Calculated properties

- Al4P3As (P-4m2), C substituting for P (site 2 of 2), under +1.5% of biaxial strain in the (001) plane, 1 in 12: MACE-MPA-0 (machine-learned potential) substitution energy 2.0 eV
- TaP (I41md): r2SCAN+D3(BJ) shear modulus (Hill average) 137.1 GPa, Young's modulus (Hill average) 340.9 GPa, elastic constant C11 405.3 GPa, elastic constant C12 159.9 GPa, elastic constant C13 135.4 GPa, elastic constant C33 335.1 GPa
- vacancy-ordered double perovskite cesium hexabromoplatinate, (110) facet, 11.3-Å-thick slab: PBEsol surface energy 0.1 J/m²
- monoclinic B12P6As3BiSb2 (Pm, No. 6): PET-OMAD-S (machine-learned potential) volume 14 Å³ per atom
- gamma-indium monoselenide: r2SCAN+D4 (remark: doubtful: it includes the strain energy of another functional's geometry) formation energy -0.7 eV per atom [measured: formation enthalpy = -118 kJ/mol (rhombohedral, 298 K)]
- orthorhombic tungsten phosphide: SevenNet-0 (machine-learned potential) formation energy -0.5 eV per atom
- In8Se4Te3S, sheet: HSE06 calculated band gap 2.1 eV
- orthorhombic ZrTa2C3 (zirconium tantalum carbide) (Pmmn, No. 59), neutral carbon interstitial (C_i), 24-atom supercell, elemental reference states: PBE formation energy 4.3 eV
- orthorhombic SnSiO4 (Pmn21, No. 31), (100) facet, 5.9-Å-thick slab: PBEsol electron affinity 6.1 eV
- orthorhombic MgCdZn2O4 (magnesium cadmium zinc oxide) (Amm2, No. 38), gallium incorporated on the cadmium sublattice (Ga_Cd), 1-in-4 replacement: MS2 (remark: doubtful: it includes the strain energy of another functional's geometry) substitution energy -1.9 eV
- 3C-SiC (F-43m), (110) surface, 6.2 Å film, hydrogen-capped: HSE06@PBE calculated band gap 3.4 eV [measured: bulk SiC (3C, F-43m): band gap = 2.2 eV (298 K)]
- trigonal AlGaB2N4 (P3m1, No. 156), (11-20) facet, 5.7-Å-thick slab: PBE0@PBE calculated smallest direct gap 4.052 eV